Calculated properties

## α-cristobalite SiO2(101) with 4.9 single silanols per nm², band of the Hf-O stretch of OH bonded to Hf (mixed with the bend of OH bonded to Hf; the lower in wavenumber of 2 such; 2 modes per cell) at the reacting site before the step Hf-O-H* + HfCl4 → Hf-O-HfCl3* + HCl (earlier: HfCl4 binds at O-H and loses Cl as HCl, then H2O replaces the grafted group's Cl with OH, releasing HCl (three times)), 1.6 nm² cell
rev-vdW-DF2 results
average length of the stretching bonds: 2.028 Å

## β-Si3N4(0001) functionalized with NH2 at 6.0/nm² and NH at 6.0/nm², band of the Si-N stretch of NH2 bonded to Si (mixed with the motion of the slab's own bonds; 9 modes per cell), 1.5 nm² surface cell
DFT-PBEsol results
average length of the stretching bonds: 1.732 Å

## Si(111), with one OH on each top Si atom, band of the Si-O stretch of OH bonded to Si (one mode per cell), 1.2 nm² cell
DFT-PBEsol results
remark: an idealized termination
average length of the stretching bonds: 1.680 Å

## W(110) with no preadsorbed species, band of the Hf-Cl stretch of Cl bonded to Hf and W (one mode per cell) at the reacting site after the step HfCl4 → HfCl3* + Cl*, 1.1 nm² surface cell
r2SCAN+rVV10 results
remark: the product may have lower forms
average length of the stretching bonds: 2.422 Å
Cartesian spring constant between the bonded atoms along the internuclear axis: 8.8 eV/Å²